DFT results

RhNaS2 (#166) | TASK | directional harmonic mean hole mass ⟨1/m_h*⟩⁻¹: 1.319 m_0
Ta2Ba3O8 (#166) | r²SCAN+rVV10 (remark: doubtful) | directional harmonic mean hole mass ⟨1/m_h*⟩⁻¹: 4.330 m_0